DFT results

Formula; Symmetry; System; Functional; Remark; Result
W2HfS5Te; Cm, no. 8; -; HLE17; doubtful; hole mass (harmonic mean over directions) 3.394 m_e
C11H6ClO3P; P-1, no. 2; under 3 GPa pressure; PBE0; -; calculated smallest direct gap 3.945 eV